{"formula": "IrSbTe", "sg": "P2_13", "case": "+2% (111) biaxial strain", "xc": "TM", "hole conductivity effective mass (directional harmonic mean) [m_e]": 0.276}
{"formula": "Ir4Rh2NiAl7", "sg": "C2/m", "xc": "HSE06", "calculated energy band gap [eV]": 0.0}
{"formula": "N2Se3O2", "sg": "C2/c", "xc": "rev-vdW-DF2", "average distance from the Se site to its 2 nearest neighbors [Å]": 1.749}
{"formula": "C6H2B2Cl2Se4", "sg": "P-1", "case": "at 2 GPa", "xc": "HSE06+D3", "volumetric mass density [g/cm3]": 2.952, "average nearest-neighbour interatomic distance [Å]": 1.521, "average distance from the Se site to its 2 nearest neighbors [Å]": 1.898}